a bilayer of α-In2Se3 (fourfold side down) on α-In2Se3 (fourfold side up) in AcBbA BcCaB stacking, sites lettered from the bottom, anions in capitals, doped by two symmetric gates, carriers at 300 K, atoms held fixed; rev-vdW-DF2 with spin-orbit coupling (remark: not checked against measurements); fraction of the 2DEG in layer 1 from the bottom at sheet density ns = 0.3×10¹³ cm⁻² 0.48; fraction of the 2DEG in layer 2 from the bottom at sheet density ns = 0.3×10¹³ cm⁻² 0.52; fraction of the 2DEG in layer 1 from the bottom at sheet density ns = 1×10¹³ cm⁻² 0.49; fraction of the 2DEG in layer 2 from the bottom at sheet density ns = 1×10¹³ cm⁻² 0.51; fraction of the 2DEG in layer 1 from the bottom at sheet density ns = 3×10¹³ cm⁻² 0.49; fraction of the 2DEG in layer 2 from the bottom at sheet density ns = 3×10¹³ cm⁻² 0.51
a 4-layer stack of WSe2 in AbA BcB CaC AbA stacking, sites lettered from the bottom, anions in capitals, doped by two symmetric gates, carriers at 300 K, atoms held fixed; rev-vdW-DF2 (remark: not checked against measurements); fraction of the 2DEG in layer 1 from the bottom at sheet density ns = 0.3×10¹³ cm⁻² 0.29; fraction of the 2DEG in layer 2 from the bottom at sheet density ns = 0.3×10¹³ cm⁻² 0.40; fraction of the 2DEG in layer 3 from the bottom at sheet density ns = 0.3×10¹³ cm⁻² 0.24; fraction of the 2DEG in layer 4 from the bottom at sheet density ns = 0.3×10¹³ cm⁻² 0.07; fraction of the 2DEG in layer 1 from the bottom at sheet density ns = 1×10¹³ cm⁻² 0.29; fraction of the 2DEG in layer 2 from the bottom at sheet density ns = 1×10¹³ cm⁻² 0.37